Calculated properties

[HSE06] Bi2Sn3As6 (space group Cm), vanadium replacing tin (site 3 of 3), 1 in every 9 substituted: density of states within about 0.4 eV of the Fermi level = 0.226 states/eV per atom, spin polarisation near the Fermi level = 12.15 %, net spin moment of the cell = 3.017 μB, largest spin moment on one atom = 2.639 μB
[r2SCAN+SOC] Pd6Ag5Sn (space group P2/m), neutral tin-on-silver antisite defect (SnAg) (next to 2 Ag, 8 Pd and 2 Sn), 24 atoms per supercell: density of states within about 0.4 eV of the Fermi level = 0.300 states/eV per atom
[r2SCAN] PdSe (space group P42/m): density of states within about 0.4 eV of the Fermi level = 0.340 states/eV per atom
[r2SCAN] ZrTa2AlC2 (space group P63/mmc), neutral missing aluminum atom (VAl), 48 atoms per supercell (remark: doubtful: the average over energy may be far from the value at the Fermi level itself, and can even change the other way): density of states within about 0.4 eV of the Fermi level = 0.321 states/eV per atom
[r2SCAN] Ni5Al3 (space group Cmmm), manganese replacing nickel (MnNi) (next to 4 Al and 8 Ni), 1 in every 20 substituted: density of states within about 0.4 eV of the Fermi level = 0.476 states/eV per atom, spin polarisation near the Fermi level = -2.35 %, net spin moment of the cell = 4.705 μB, largest spin moment on one atom = 3.583 μB
[r2SCAN] Fe11Ni2Co2Pt (space group P4/mmm), intermediate defect pair: density of states within about 0.4 eV of the Fermi level = 0.692 states/eV per atom, spin polarisation near the Fermi level = -60.29 %, net spin moment of the cell = 37.82 μB, largest spin moment on one atom = 3.094 μB, interaction energy of the pair (negative for attraction) = 0.180 eV
[MS-PBEl] LaIr4Se8 (space group R-3m), Br substituting for Se (site 1 of 2), 1 in 16: density of states within about 0.4 eV of the Fermi level = 0.286 states/eV per atom
[BLYP] RuAgO4 (space group C2/c): density of states within about 0.4 eV of the Fermi level = 0.525 states/eV per atom
[LDA] Hf2Zr5NbN8 (space group P2/m): density of states within about 0.4 eV of the Fermi level = 0.318 states/eV per atom
[r2SCAN+SOC] Hf3Zr3CoSb2 (space group P-62m), neutral Sb vacancy, 27-atom cell: density of states within about 0.4 eV of the Fermi level = 0.887 states/eV per atom
[v2-sregTM] Y5Ir2Sb (space group I4/mcm): density of states within about 0.4 eV of the Fermi level = 0.873 states/eV per atom
[r2SCAN] Nb3Al5 (space group P4/mmm), gallium replacing aluminum (GaAl) (next to 6 Al and 6 Nb), 1 in every 20 substituted: density of states within about 0.4 eV of the Fermi level = 0.402 states/eV per atom
[r2SCAN] Ga4Al4N7As (space group Cm), zinc replacing aluminum (ZnAl) (site 1 of 4), 1 in every 8 substituted: density of states within about 0.4 eV of the Fermi level = 0.017 states/eV per atom
[HISS] BaGa2Si2 (space group Cmcm), neutral missing gallium atom (VGa), 30 atoms per supercell: density of states within about 0.4 eV of the Fermi level = 0.192 states/eV per atom
[LDA] U2SbN2 (space group P-3m1), S substituting for Sb, 1 in 6: density of states within about 0.4 eV of the Fermi level = 1.904 states/eV per atom, spin polarisation near the Fermi level = 50.49 %, net spin moment of the cell = 15.66 μB, largest spin moment on one atom = 1.048 μB
[HISS] Ti8Ta8C15N (space group Fmm2): density of states within about 0.4 eV of the Fermi level = 0.210 states/eV per atom
[rVV10] 2H-TaSe2 (space group P63/mmc), Sr substituting for Ta, 1 in 8 (remark: doubtful: the cells may differ in a second way, such as a distortion that only some of them made, so their differences needn't come from the stated change): density of states within about 0.4 eV of the Fermi level = 0.638 states/eV per atom
[HSE06] Ba9In4N (space group P-1), zinc replacing indium (ZnIn), 1 in every 8 substituted: density of states within about 0.4 eV of the Fermi level = 0.833 states/eV per atom
[r2SCAN+rVV10] TiVPt6 (space group P4/mmm), nickel replacing platinum (Ni_Pt) (next to 8 Pt and 4 V), 1 in every 24 substituted: density of states within about 0.4 eV of the Fermi level = 0.659 states/eV per atom, spin polarisation near the Fermi level = 50.08 %, net spin moment of the cell = 5.733 μB, largest spin moment on one atom = 1.772 μB
[r2SCAN+D3(BJ)] Mg2LaAg (space group F-43m): density of states within about 0.4 eV of the Fermi level = 0.551 states/eV per atom
[TM] Y4AsSe3 (space group I4/mmm), Bi substituting for Y (next to 2 As and 4 Se), 1 in 16: density of states within about 0.4 eV of the Fermi level = 0.409 states/eV per atom
[r2SCAN] Sr4Sb3 (space group I-43d), neutral Sb-on-Sr antisite, 28-atom cell: density of states within about 0.4 eV of the Fermi level = 0.583 states/eV per atom
[r2SCAN+SOC] TaRuB (space group Pmma): density of states within about 0.4 eV of the Fermi level = 0.489 states/eV per atom
[HSE06] keithconnite (Pd20Te7): density of states within about 0.4 eV of the Fermi level = 0.327 states/eV per atom
[PBEsol] IrPtPd4Ge8 (space group P-1): density of states within about 0.4 eV of the Fermi level = 0.319 states/eV per atom, energy of mixing from PtPd2Ge4 and IrPd2Ge4 in the C2/m structure = 0.573 meV/atom
[PBEsol] TiCuNi4 (space group R3m): density of states within about 0.4 eV of the Fermi level = 1.120 states/eV per atom, shear modulus (Hill average) = 95.79 GPa, Young's modulus (Hill average) = 248.6 GPa, highest zone-centre vibration of the computed cell = 457.1 cm⁻¹, energy of mixing from TiCu5 and TiNi5 in the F-43m structure = 2.851 meV/atom, Poisson's ratio (Hill average) = 0.298
[PBEsol] NbIr (space group P4/mmm), Mo substituting for Nb, 1 in 16: density of states within about 0.4 eV of the Fermi level = 0.798 states/eV per atom
[LDA] MgAgSe2O6 (space group C2/m), bismuth replacing selenium (BiSe), 1 in every 6 substituted (remark: doubtful: the average over energy may be far from the value at the Fermi level itself, and can even change the other way): density of states within about 0.4 eV of the Fermi level = 0.298 states/eV per atom
[HSEsol] WMo4N5 (space group P-6m2): density of states within about 0.4 eV of the Fermi level = 0.468 states/eV per atom
[r2SCAN] La2Ni3Pd4 (space group Fmmm): density of states within about 0.4 eV of the Fermi level = 0.837 states/eV per atom
[r2SCAN] Fe3Al (space group Fm-3m), gallium replacing iron (GaFe) (next to 8 Fe), 4.17% Ga doping: density of states within about 0.4 eV of the Fermi level = 0.757 states/eV per atom, spin polarisation near the Fermi level = -54.02 %, net spin moment of the cell = 56.2 μB, largest spin moment on one atom = 2.688 μB
[r2SCAN] LaCu4Al8 (space group C2/m), Cd substituting for Al (14-fold site), 1 in 16: density of states within about 0.4 eV of the Fermi level = 0.250 states/eV per atom